PBE+U gives Gd2Ru2Al (Cmce) an average volume per atom of 20.7 A^3/atom.
PBEsol gives L12 Fe3Ni (remark: doubtful) a B0 of 180 GPa.
rev-vdW-DF2 gives Si5Ge4Sn (R3m) a density of states within about 0.2 eV of the Fermi energy of 0.074 states/eV per atom.
r²SCAN predicts that Hf3TiO8 (I-42m, #121) (ε_[110] = -1.2%, uniaxial) (remark: doubtful) has an effective mass of electrons of 2.87 m₀.
r²SCAN predicts that ScInO3 (P63/mmc, #194) (at the lattice parameters of ScGaO3) has a mean nearest-neighbour (NN) spacing of 2.000 Å and an average distance from the In site to its 5 nearest neighbors of 1.960 Å.
PBE gives HfTiSi2 (R-3m, #166) a density of states within about 0.2 eV of the Fermi energy of 0.249 states/eV per atom and a mean Fermi speed of 3.924 10⁵ m/s.
TPSS predicts that MnFeO3 (R3c) (remark: not the ground state; doubtful) has a density of states within about 0.2 eV of the Fermi energy of 0.533 states/eV per atom and a near-EF spin polarization of -23.16 %.
PBEsol predicts that In2SbAl2As5 (R3m, #160) has a heat of formation of -0.11 eV atom⁻¹.
PET-OMat-S (machine-learned potential) gives ScRu3C (Pm-3m, #221) a shear modulus (VRH average) of 145.4 GPa, an isotropic Young's modulus in the Voigt–Reuss–Hill (VRH) scheme of 360.5 GPa, a single-crystal elastic constant C11 of 466.2 GPa, a single-crystal elastic constant C12 of 113.2 GPa, a single-crystal elastic constant C44 of 127.7 GPa and a Poisson's ratio (Voigt–Reuss–Hill average) of 0.240.
PBE gives Fe6GaSb (P-6m2, #187) (in the ferromagnetic phase) a heat of formation of 0.01 eV atom⁻¹.
PBE predicts that Li2PdP2O7 (Imma, #74) (ε_[100] = +0.75%, uniaxial) has an E_strained − E_unstrained of 0.035 meV/atom and a tension-positive uniaxial stress of 0.185 GPa.
HSE06@PBE gives Ge6SeTe5 (Cm, #8) ((001) in-plane biaxial strain of +2%, no out-of-plane cell relaxation) a computed band gap of 0.71 eV.